Calculated properties

With r2SCAN+rVV10, we obtain for a BiScSe2(01-18) slab (R-3m) (remark: perhaps lowered by a distortion) a surface energy per unit area of 0.43 J/m². With r²SCAN, we obtain for the (11-21) surface of BeGaAsTe (P3m1) (remark: may be polar) a surface energy per unit area of 0.69 J/m².